Calculated properties

Hf(SO4)2 (Pnma), holes / r²SCAN with spin–orbit coupling (remark: The holes are so heavy that they may hop rather than move in bands, which the calculation assumes) / Seebeck coefficient (1e+18 cm⁻³ doping, 600 K) 836 uV/K / Seebeck coefficient (1e+19 cm⁻³ doping, 600 K) 638 uV/K / Seebeck coefficient (1e+20 cm⁻³ doping, 600 K) 439 uV/K / Seebeck coefficient (1e+21 cm⁻³ doping, 600 K) 243 uV/K
ZrSc2Ag2S6 (P-31m), calculated at 300 K / r²SCAN / ω at 50% κ_ph accumulation (100 nm grains) 148 cm⁻¹ / ω at 90% κ_ph accumulation (100 nm grains) 292 cm⁻¹
KBPO4F (Cc) / r²SCAN / electron polaron coupling constant α 3.19 / e⁻ polaron binding energy 198 meV / electron-polaron mass m_pol 1.1 m0 / averaged LO-phonon energy E_LO 59 meV
ordered Mg0.5Zn0.5SnAs2 (I-4), conduction-band electrons / r²SCAN with spin–orbit coupling (remark: The undoped crystal's own electrons and holes change the coefficient by 10 μV/K or more up to 10¹⁸ per cm³ at 900 K, and the second set's often at heavier doping and lower temperature too. Those values hang on the gap, and on giving electrons and holes the same relaxation time. r2SCAN usually makes a gap too narrow. HSE06 gives these bands a gap of 0.93 eV) / Seebeck coefficient (1e+18 cm⁻³ doping, 900 K) -292 uV/K / Seebeck coefficient (1e+19 cm⁻³ doping, 900 K) -182 uV/K / Seebeck coefficient (1e+20 cm⁻³ doping, 900 K) -134 uV/K